Computed values

| Compound | Space group | System | Functional | Remark | ΔEf [eV] |
|---|---|---|---|---|---|
| TaC | P6_3/mmc | neutral interstitial carbon (C_i), 36-atom cell, Ta-rich | SevenNet-l3i5 (machine-learned potential) | - | 4.30 |
| NaHgSe | C2/m | neutral interstitial xenon (Xe_i), 24-atom cell, from the pure elements | r2SCAN+D3(BJ) | doubtful: it includes the strain energy of another functional's geometry | 1.23 |
| PbCdSn2Se4 | P2/m | neutral cadmium-on-tin antisite defect (Cd_Sn) (site 2 of 2), 32-atom cell, from the pure elements | r2SCAN | - | -0.67 |
| BaZnGa | P-6m2 | neutral Ga interstitial, 24-atom cell, from the pure elements | r2SCAN | - | 0.52 |
| Mo5Pt4 | I4/mmm | neutral vacant molybdenum site (Vac_Mo) (next to 6 Mo and 6 Pt), 27-atom cell, Mo-rich | MACE-MPA-0 (machine-learned potential) | - | 1.95 |
| WMoS3Se | - | neutral sulfur-on-tungsten antisite defect (S_W) in a sheet, 36-atom cell, from the pure elements | PET-MAD-S 1.6 (machine-learned potential) | - | 5.49 |
| Cu2SiSe4 | I-42m | neutral vacant copper site (Vac_Cu), 35-atom cell, from the pure elements | HSE06 | doubtful: it includes the strain energy of another functional's geometry | 1.82 |
| Na2CrO4 | I-42m | neutral vacant chromium site (Vac_Cr), 28-atom cell, from the pure elements | LDA | doubtful: it includes the strain energy of another functional's geometry | 14.78 |
| Hf5Zr3N2 | C2/c | neutral vacant zirconium site (Vac_Zr) (13-fold site), 40-atom cell, from the pure elements | HSE06 | doubtful: it includes the strain energy of another functional's geometry | 2.81 |
| PdPbF6 | R-3m | neutral vacant lead site (Vac_Pb), 32-atom cell, from the pure elements | PBEsol | - | 7.20 |
| TaMn2Ga | Fm-3m | neutral vacant manganese site (Vac_Mn), 32-atom cell, from the pure elements | r2SCAN | doubtful | 1.21 |
| Sn5Ge3Si4 | P1 | neutral vacant silicon site (Vac_Si) (next to 2 Ge, 1 Si and 1 Sn), 24-atom cell, from the pure elements | LDA | doubtful | 1.30 |
| Sc2Ni12P7 | P-6 | neutral phosphorus-on-scandium antisite defect (P_Sc) (15-fold site), 42-atom cell, from the pure elements | r2SCAN+rVV10 | - | 5.01 |
| Au2In3Sn | P-4m2 | neutral indium-on-gold antisite defect (In_Au), 24-atom cell, from the pure elements | r2SCAN | - | 1.10 |
| Pd5HgSe | P4/mmm | neutral vacant palladium site (Vac_Pd) (12-fold site), 28-atom cell, from the pure elements | HSE06 | doubtful: it includes the strain energy of another functional's geometry | 1.42 |
| MoSi3C4 | Pmm2 | neutral Mo vacancy, 32-atom cell, from the pure elements | optB88-vdW | doubtful: it includes the strain energy of another functional's geometry | 2.23 |